First-principles data

a single W adatom on Ru(0001) with Mn in a quarter of its top layer; transition-state theory on RPBE with PBEsol's prefactor (remark: not checked against measurements; the added element's arrangement is assumed); rate per path of hopping in the easiest direction (25 °C): 5.4e-06 s⁻¹; rate per path of hopping in the easiest direction (100 °C): 0.020 s⁻¹; rate per path of hopping in the easiest direction (250 °C): 220 s⁻¹; rate per path of hopping in the easiest direction (400 °C): 40000 s⁻¹
a single Cu adatom on Cu(100); transition-state theory on PBEsol with r2SCAN+rVV10's prefactor (remark: the same calculation in r2SCAN+rVV10 missed its lab check on barriers); rate per path of hopping in the easiest direction (25 °C): 84 s⁻¹; rate per path of hopping in the easiest direction (100 °C): 12000 s⁻¹; rate per path of hopping in the easiest direction (250 °C): 3.2e+06 s⁻¹; rate per path of hopping in the easiest direction (400 °C): 7.1e+07 s⁻¹